{"compound": "bare a-InGaZnO4 surface", "system": "C atom (bonded to 3 H and Al; one of 2 alike) of intact adsorbed AlMe2(OiPr), surface concentration Γ = 0.86 nm⁻²", "method": "HSE06 ΔSCF on r2SCAN+rVV10 geometries", "remark": "its lab check passed, but had no case like this; one small patch, and a learned potential made the glass", "C 1s core-level binding energy (CLBE, from the surface's pre-adsorption vacuum level, aligned to one measured peak) [eV]": 288.85}
{"compound": "tetragonal Pd2CaP2", "space_group": "I4/mmm, no. 139", "system": "(100) surface orientation, in-plane transport direction orthogonal to [010], no grain boundaries, purely diffuse surface scattering", "method": "r2SCAN + a Boltzmann size-effect model", "remark": "not checked against measurements; its bulk resistivity comes from a calculation that missed its lab check", "ρ_film (5 nm, 295 K) [micro-ohm cm]": 17.4, "ρ_film (10 nm, 295 K) [micro-ohm cm]": 14.7, "ρ_film (20 nm, 295 K) [micro-ohm cm]": 13.1}
{"compound": "O loss from CH3O* to give CH3* and O* on the N-terminated (10-11) facet of epsilon-TaN", "method": "r2SCAN+rVV10//rev-vdW-DF2", "remark": "the same calculation in rev-vdW-DF2 missed its lab check", "activation barrier relative to the adsorbed reactant [eV]": 1.37}
{"compound": "gas-phase dissociative ionization e⁻ + GeMe2F → GeMe2⁺ + F + 2 e⁻", "method": "PBE0-D3(BJ)//ωB97X-D3(BJ)", "remark": "not checked against measurements", "reaction threshold energy from thermochemistry at 0 K [eV]": 12.08}